C_O with added H near the a-SiO2/a-InGaZnO4 interface (within non-crystalline InGaZnO4, 1.7 Å from interface no. 1) was studied in DFT-r2SCAN (remark: one site in one model; a metastable level in HSE06; the passivant doesn't stay bonded at the defect; includes a wider rearrangement of the stack; an unsure charge correction; the same calculation in HSE06 missed its lab check), where its defect level (+4/+3) above EV of a-InGaZnO4 equals 0.77 eV.
Within TASK, a V_O + NH complex near the a-Al2O3/a-InGaZnO4 interface (within non-crystalline InGaZnO4, 0.7 Å from interface no. 2) (remark: one site in one model; one charge is only metastable; the glass itself may hold the carrier; the passivant doesn't stay bonded at the defect; includes a wider rearrangement of the stack; an unsure charge correction; the same calculation in HSE06 missed its lab check) is found to have a defect level (+6/+2) above EV of a-InGaZnO4 of -0.14 eV.